Calculated properties

Crystal & Space group & Case & Method & Remark & Result \\
\hline
α-quartz silicon(IV) oxide & P3221 & defect pair of C replacing O and B replacing Si, in its lowest form at each charge & HSE & not checked against measurements & relaxation volume for q = +1, E_F at the VBM -25.8 Å3; charge-state +1 relaxation volume, Fermi level pinned to the conduction band edge -9.0 Å3; dE_f/dε_∥ ((001) biaxial strain, tension positive, charge state +1, E_F = E_VBM) 188 meV/%; lowest slope of formation energy vs. tensile strain among defect orientations, uniaxial stress along [100], charge +1, Fermi level at the valence band maximum 43 meV/%; max ∂E_form/∂ε for [100] uniaxial stress, tension positive, maximum taken over orientations, charge state q = +1, ε_F = VBM 180 meV/% \\
appearance of Cl⁺ from gaseous SbCl2I under electron impact (co-products: SbClI + 2 e⁻) & - & - & CCSD(T)//ωB97X-D3(BJ) & not checked against measurements & reaction threshold energy from thermochemistry at 0 K 16.16 eV \\
amorphous InZnO_x (In/Zn = 1/1) & - & defect-free & HSE06 on r2SCAN geometries & such values missed their lab check, which had only other elements; a learned potential made the glass & mean absolute ¹¹⁵In quadrupolar coupling constant C_Q averaged over 4 quenched samples 213 MHz; lower end of the range of mean ¹¹⁵In C_Q magnitudes across 4 quenched samples 207 MHz; mean absolute ¹¹⁵In quadrupolar coupling constant C_Q (maximum of 4 quenched samples) 216 MHz; scatter (1σ) of the mean size of the quadrupole coupling C_Q of ¹¹⁵In (over 4 quenched samples) 4 MHz \\
amorphous HfO2 film surface with an areal OH density of 6.7/nm² & - & reaction O-[C4H12NSi]* + HfCp(NMe2)3 → O-Hf(C5H5)(NMe2)2* + [C4H12NSi]NMe2 (HfCp(NMe2)3 = (cyclopentadienyl)tris(dimethylamido)hafnium) at a full inhibitor layer of bis(dimethylamino)dimethylsilane (bound by SiMe2(NMe2)2 + H* → SiC4H12N* + C2H7N; 1.7 per nm²), less one molecule per cell,, 1.19 nm² cell, gas at 10 Pa & transition-state theory on HSE06-D3(BJ)//r2SCAN+rVV10 & not checked against measurements; from a constrained structure, not a true saddle; one patch of a glass that a learned potential made; with estimated vibrations & log10 of the rate constant from the adsorbed state in s⁻¹ at 250 °C -13.4 \\
C2H2 on Si-terminated Mo5Si3(110) & - & - & optB88-vdW//rev-vdW-DF2 & the same calculation in rev-vdW-DF2 missed its lab check on binding energies & G_ads (harmonic), 10 Pa, 200 °C -1.35 eV; G_ads (harmonic), 10 Pa, 300 °C -1.08 eV; G_ads (harmonic), 10 Pa, 400 °C -0.82 eV \\
non-crystalline Ga2O3 & - & O atom (neighbours Ga at 1.83 Å (which has 4 O), Ga at 1.92 Å (6 O), Ga at 1.97 Å (5 O); 2.5 Å from the defect) at interstitial H (charge -1; as H on metal; nearest metals Ga at 1.6 Å, Ga at 2.0 Å, Ga at 2.7 Å, Ga at 2.8 Å and Ga at 3.2 Å) & HSE06 on r2SCAN geometries & such values missed their lab check; a learned potential made the glass; usually not the lowest form at this charge; the sign means little, as η is near 1 & ¹⁷O NMR quadrupolar coupling parameter C_Q 2.45 MHz; asymmetry parameter η of the electric field gradient tensor 0.98 \\
the reaction SiHN(CH3)2* → N(CH3)2* + SiH* on Si-terminated TaSi2(10-12) & - & - & harmonic transition-state theory on optB88-vdW//rev-vdW-DF2 & the same calculation in rev-vdW-DF2 missed its lab check on barriers & log₁₀ of the forward rate constant k_f (s⁻¹) at 200 °C 10.3; log₁₀ of the forward rate constant k_f (s⁻¹) at 300 °C 10.8; log₁₀ of the forward rate constant k_f (s⁻¹) at 400 °C 11.2; lg(k_rev/s⁻¹) at 300 °C, site-normalised, unit coverages 8.2 \\
gas-phase dissociation WCp(CO)⁻ → W(CO) + Cp⁻ & - & - & ωB97M-V//ωB97X-D3(BJ) & not checked against measurements; a ground state's spin is unsure; spin-contaminated; the ion may have a lower form & dissociation energy at 0 K 3.92 eV \\
3C-carborundum & F-43m & Au interstitial defect, charge +1, no free-carrier scattering & r2SCAN + T-matrix and Boltzmann transport & this method missed its lab check on dopants that give free carriers; the defect's scattering is probably a little low & defect concentration for a 10% reduction in lattice thermal conductivity at 300 K 1.6e+18 cm⁻³; defect concentration for a 50% reduction in lattice thermal conductivity at 300 K 2.5e+19 cm⁻³ \\
oxygen vacancy near the a-SiO2/a-InGaZnO4 interface & - & 4.3 Å into the amorphous InGaZnO4 from interface 2, at a site bonded to 4 Zn & TASK & one site in one model; a metastable level in HSE06; the glass itself may hold the carrier; a nearby site is lower; a lower state of another sort isn't counted; not converged with the cell's size; a lower structure may be missing; the same calculation in HSE06 missed its lab check & thermodynamic charge-state transition energy (+2/+1) measured from the valence band top of amorphous InGaZnO4 2.21 eV \\
In-Ga-Zn oxide (amorphous, 2:1:1 metal atomic ratio) & - & O atom (bonded to 2 In and 2 Zn; 3.26 Å from the defect) at interstitial H (charge -1; as H on metal; nearest metals Ga at 1.9 Å, In at 2.0 Å, Zn at 2.5 Å, In at 3.0 Å and In at 3.1 Å) & HSE06 on r2SCAN geometries & such values missed their lab check; a learned potential made the glass; usually not the lowest form at this charge & ¹⁷O NMR quadrupolar coupling parameter C_Q -0.86 MHz \\
gas-phase ion-pair formation e⁻ + V(NEtMe)4 → V(NEtMe)3⁻ + NEtMe⁺ (rearranged) + e⁻ & - & - & ωB97M-V//ωB97X-D3(BJ) & not checked against measurements & reaction threshold energy from thermochemistry at 0 K 7.24 eV \\
an antiparallel bilayer of BN sliding from Ab Ba to Ab Cb stacking & - & sites lettered from the bottom, anions in capitals & rev-vdW-DF2 & not checked against measurements & in-plane lattice constant held at the single-layer value 2.509 Å \\
Si(100)-(2×1) with the dangling bond of every dimer atom saturated by one H & - & surface Si atom (bonded to 3 Si, and to Mg of the adsorbate; 0.1 Å above the adsorbate-free surface's top heavy atom) beside the adsorbed product of the step Si-H* + MgCp2 → Si-Mg(C5H5)* + CpH, coverage 0.85 per nm² & PBEsol ΔSCF on r2SCAN+rVV10 geometries & its lab check passed, but had no case like this; the product may have lower forms & Si 2p3/2 XPS peak position on a binding-energy scale zeroed at the adsorbate-free surface's vacuum level and calibrated with one measured line 103.78 eV; Si 2p3/2 chemical shift referenced to the substrate's own Si 2p3/2 line -0.22 eV \\
CH3CC* → CH2CC* + H* on Cu(111) & - & - & RPBE//rev-vdW-DF2 & - & activation energy (E_a) relative to the adsorbed reactant state 1.70 eV \\
reaction Ti(N(CH3)2)(Cp)* → Ti(N(CH3)2)* + (Cp)* on Si-terminated C49-TiSi2(021) (axes a < c < b) & - & - & rev-vdW-DF2 & - & breaking Ti-C bond distance at the TS 2.70 Å; ν‡ (magnitude of the imaginary frequency, fixed slab) 31 cm^-1; q_ads(TS), net Bader charge 0.49 e; ZPE correction to E_a,fwd -0.13 eV \\